MgLaCu2 intermetallic in Fm-3m, under biaxial strain of +2.4% in the (111) plane by PET-OMAD-S (machine-learned potential) → total energy per atom referenced to zero strain 2.679 meV per atom, average in-plane stress (σxx + σyy)/2 (tensile > 0) 1.403 GPa
CsBeBrCl2 in Cc, +2.4% strain along the [100] axis, no transverse cell relaxation by r²SCAN → total energy per atom referenced to zero strain 1.304 meV per atom, uniaxial stress (+ tensile, − compressive) 0.531 GPa
InGaPSb in Pmm2, -1.5% [100] uniaxial strain by PBEsol+D3(BJ) → total energy per atom referenced to zero strain 1.130 meV per atom, uniaxial stress (+ tensile, − compressive) -0.954 GPa
Hf3Ge3N8 in R-3m, under biaxial strain of +3% in the (11-20) plane, other dimensions fixed by OFR2 → total energy per atom referenced to zero strain 30.43 meV per atom, average in-plane stress (σxx + σyy)/2 (tensile > 0) 13.41 GPa
BaHfBi2 intermetallic in R-3m, under biaxial strain of -1% in the (0001) plane by PET-OMat-S (machine-learned potential) → total energy per atom referenced to zero strain 1.270 meV per atom, average in-plane stress (σxx + σyy)/2 (tensile > 0) -0.581 GPa
ordered Mg0.5Zn0.5O in P4/mmm, +1% [110] uniaxial strain by rigid-ion Morse (force field) → total energy per atom referenced to zero strain 0.671 meV per atom, uniaxial stress (+ tensile, − compressive) 2.269 GPa
CaMn2P2 in P-3m1, +0.75% uniaxial strain along [0001] by HISS (remark: doubtful) → total energy per atom referenced to zero strain 0.282 meV per atom, uniaxial stress (+ tensile, − compressive) 0.678 GPa
ordered ZnS0.5Te0.5 in P3m1, +1% [11-20] uniaxial strain by MACE-MPA-0 (machine-learned potential) → total energy per atom referenced to zero strain 0.396 meV per atom, uniaxial stress (+ tensile, − compressive) 0.507 GPa
zinc-blende Si0.5Ge0.5, +1.5% [110] uniaxial strain by GFN1-xTB (tight binding) → total energy per atom referenced to zero strain 1.583 meV per atom, uniaxial stress (+ tensile, − compressive) 1.520 GPa
Sn2Si3C4Ge in P3m1, +1% strain along the [11-20] axis, no transverse cell relaxation by PET-MAD-S 1.6 (machine-learned potential) → total energy per atom referenced to zero strain 1.138 meV per atom, uniaxial stress (+ tensile, − compressive) 2.490 GPa
Cu2GeS2Te in Imm2, +2% uniaxial strain along [010], other dimensions held by SevenNet-l3i5 (machine-learned potential) → total energy per atom referenced to zero strain 2.577 meV per atom, uniaxial stress (+ tensile, − compressive) 1.905 GPa
strontium lanthanum tin oxide (SrLa2SnO6) in R-3, -4.5% [11-20] uniaxial strain by r²SCAN → total energy per atom referenced to zero strain 14.29 meV per atom, uniaxial stress (+ tensile, − compressive) -6.153 GPa